- tetragonal bismuth(III) oxyiodide (#129): r2SCAN+rVV10 enthalpy of formation -1.09 eV per atom
- silver nickel oxide (#14): r2SCAN+U enthalpy of formation -0.76 eV per atom